First-principles data

HSE12 gives MgBe5NiO8 in Immm (remark: doubtful: the cell and its end members may not have kept one structure) a Mg6NiO8–Be6NiO8 mixing energy (Fm-3m endmembers as reference) of 56.00 meV/atom.